When Na2YbC2O6F (space group No. 15) is calculated with r2SCAN, the volume per atom is 12.2 Å^3/atom.
When Ni12Tb2As7 (space group No. 174) is calculated with r2SCAN, the volume per atom is 13.6 Å^3/atom.